First-principles data

crystal, space group, system, method, result
tetragonal gadolinium vanadate, I4₁/a, -, HSE06, computed band gap 4.5 eV
beta-krypton difluoride, -, -, r2SCAN+rVV10 shifted to the HSE06 gap, refractive index at long wavelengths 1.71; electronic permittivity 2.93; refractive index at 589 nm 1.75; birefringence at long wavelengths 0.483; birefringence at 589 nm 0.531; Abbe number 25
tetragonal Ca₂LaMg, P4mm, -, r²SCAN, resistivity times mean free path along worst axis 66.7 ×10⁻¹⁶ Ω m²; spin polarisation of current -29 %
tetragonal Mg₁₄MnFeO₁₆, P4/mmm, -, r2SCAN+U shifted to the HSE06 gap, onset of direct absorption at 1 per μm 5.06 eV; computed onset above band gap 1.35 eV; onset of direct absorption at 10 per μm 5.79 eV; direct absorption at 589 nm 0.00 per μm; efficiency of an ideal solar cell 0.5 μm thick by direct absorption 0.0 %
monoclinic BaSr₅Au₄, C2/m, -, r²SCAN, mean Bader charge (Ba) 1.10 e; mean Bader charge (Sr) 1.17 e; mean Bader charge (Au) -1.74 e
hexagonal LaRh₃In₂, P6/mmm, -, r²SCAN, wavelength (dip in reflectance) 600 nm; reflectance (dip in reflectance) 53 %
BaSrCo2O6, P-6m2, -, r2SCAN+U, other spins edge below the valence band top 0.25 eV; other spins edge above the conduction band bottom 0.29 eV
monoclinic Eu₂Os₂Si₂B, C2/m, recoil-free γ-ray resonance absorption by osmium-189, r²SCAN, isomer shift against a source of ¹⁸⁹Ir (Os) -0.55 mm/s